Calculated properties

amorphous Si3N4, surface groups: 4.3 NH2/nm² + 4.3 NH/nm², reaction C4H7O2* + H2O → nPrCOOH + OH* at a full inhibitor layer of butanoic acid (bound by nPrCOOH + NH2* → C4H7O2* + NH3; 4.3 per nm²), 1.16 nm² cell; r²SCAN+rVV10 (remark: this method missed its lab check on layers' densities and losses; a higher saddle may lie on the way; a lower path may exist; an unconfirmed saddle; its edge-sharing tetrahedra may be unusually reactive; one patch of a glass that a learned potential made; the slab has a lower form); transition-state energy relative to the adsorbed state: 0.93 eV; transition-state level, with the zero of energy at the separated reactants: 0.24 eV
TiN(111), with a full layer of O in the places of the next N, and H on one O in three, carrying the product of Ru(chd)(CO)3 → Ru(chd)(CO)2* + CO, reaction Ru(chd)(CO)2* + H2 → RuH(CO)2(chd·H)* (and then RuC8H10O2 leaves to the gas), 0.93 nm² cell; RPBE//r²SCAN+rVV10 (remark: not checked against measurements; a higher saddle may lie on the way; an unconfirmed saddle); transition-state energy relative to the adsorbed state: 0.11 eV; transition-state level, with the zero of energy at the separated reactants: 0.11 eV
a-HfO2 with an OH site density of 6.7 sites/nm², reaction Ge2H6 → GeH2(GeH3)* + H*, 1.19 nm² cell; rev-vdW-DF2//r²SCAN+rVV10 (remark: r2SCAN+rVV10 missed its lab check on barriers; one patch of a glass that a learned potential made; other bonds change too); transition-state energy relative to the adsorbed state: 1.44 eV; transition-state level, with the zero of energy at the separated reactants: 0.94 eV
amorphous TiO2 substrate (OH density 4.1/nm²) after the Mo(NtBu)2(NMe2)2 precursor chemisorbs on O-H* and loses one amido ligand as dimethylamine to leave O-Mo(NtBu)2(NMe2)*, reaction Mo(NtBu)2(NMe2)* + H2 → MoH(NtBu)2* + HNMe2 (with further changes of bonds), 1.46 nm² cell; rev-vdW-DF2//r²SCAN+rVV10 (remark: not checked against measurements; one patch of a glass that a learned potential made; other bonds change too; the precursor's own reaction is doubtful); transition-state energy relative to the adsorbed state: 0.52 eV; transition-state level, with the zero of energy at the separated reactants: 0.41 eV; reaction energy from the separated reactants to the adsorbed products: -0.51 eV; reaction energy including product desorption, relative to the separated reactants: 0.43 eV; gaseous product desorption energy: 0.94 eV
bare tetragonal W2N(001), β-Mo2N-type, reaction Hf(NMe2)4 → Hf(NMe2)3* + NMe2* (Hf(NMe2)4 = tetrakis(dimethylamido)hafnium), 1.46 nm² cell; optB88-vdW//r²SCAN+rVV10 (remark: r2SCAN+rVV10 missed its lab check on barriers; its electronic state is in doubt; the saddle may be that of another motion; the slab has a lower form); transition-state energy relative to the adsorbed state: 0.54 eV; transition-state level, with the zero of energy at the separated reactants: -3.59 eV
pristine Pt(111), reaction Ru(acac)2(CO)2 → C12H13O6Ru* + H* (by C-H scission; Ru(acac)2(CO)2 = bis(acetylacetonato)dicarbonylruthenium), 1.67 nm² cell; rev-vdW-DF2//r²SCAN+rVV10 (remark: r2SCAN+rVV10 missed its lab check on barriers; the adsorbed molecule has a nearly broken bond); transition-state energy relative to the adsorbed state: 0.86 eV
disordered RuO2 layer on Ru(0001), with 3.8 OH per nm² (a model of ruthenium's native oxide), carrying the product of O-H* + MoOCl4 → O-MoOCl3* + HCl, reaction MoOCl3* + H2 → MoHOCl2* + HCl, 1.57 nm² cell; RPBE//r²SCAN+rVV10 (remark: not checked against measurements; its electronic state is in doubt; one patch of a glass that a learned potential made); transition-state energy relative to the adsorbed state: 1.03 eV; transition-state level, with the zero of energy at the separated reactants: 1.13 eV; reaction energy from the separated reactants to the adsorbed products: 0.93 eV; reaction energy including product desorption, relative to the separated reactants: 0.80 eV; gaseous product desorption energy: -0.12 eV
Si-OH/Ge-H-terminated Si0.5Ge0.5(100), every dimer having OH on its Si and H on its Ge, on alternate sides of the row, reaction HfCl4 → HfCl3* + Cl* (opening one of the surface's Si-Si bonds), 1.22 nm² cell; optB88-vdW//r²SCAN+rVV10 (remark: r2SCAN+rVV10 missed its lab check on barriers; a lower path may exist; one random arrangement of the alloy); transition-state energy relative to the adsorbed state: 2.60 eV; transition-state level, with the zero of energy at the separated reactants: 1.39 eV
bare Cu(111), reaction C4H7O2* → C4H7O* + O* at a full inhibitor layer of butanoic acid (bound by nPrCOOH → C4H7O2* + ½ H2; 6.1 per nm²), 1.48 nm² cell; RPBE//r²SCAN+rVV10 (remark: r2SCAN+rVV10 missed its lab check on layers' densities and losses); activation energy barrier: 2.43 eV
clean NiAl(110) surface, reaction Hf(MeCp)2Me(OMe) → C14H19HfO* + H* (by C-H scission; Hf(MeCp)2Me(OMe) = methoxo(methyl)bis(methylcyclopentadienyl)hafnium), 0.92 nm² cell; optB88-vdW//r²SCAN+rVV10 (remark: r2SCAN+rVV10 missed its lab check on barriers); transition-state energy relative to the adsorbed state: 1.18 eV; transition-state level, with the zero of energy at the separated reactants: -0.11 eV
bare Co(0001), reaction Hf(MeCp)2Me2 → Hf(MeCp)Me2* + MeCp* (Hf(MeCp)2Me2 = dimethylbis(methylcyclopentadienyl)hafnium), 1.47 nm² cell; RPBE//r²SCAN+rVV10 (remark: r2SCAN+rVV10 missed its lab check on barriers; from a constrained structure, not a true saddle); transition-state energy relative to the adsorbed state: 0.59 eV; transition-state level, with the zero of energy at the separated reactants: 2.25 eV
dried amorphous SiO2, with strained, exposed Si and 1.4 free OH per nm², reaction [C6H5N]H* + Ru(EtCp)2 → [C6H5N]Ru(EtCp)* + EtCpH (Ru(EtCp)2 = bis(ethylcyclopentadienyl)ruthenium) at a full inhibitor layer of aniline (bound by aniline → C6H6N* + H*; 1.4 per nm²), less one molecule per cell,, 1.45 nm² cell; r²SCAN+rVV10 (remark: not checked against measurements; crowded by its periodic images; one patch of a glass that a learned potential made; the slab has a lower form); transition-state energy relative to the adsorbed state: 2.89 eV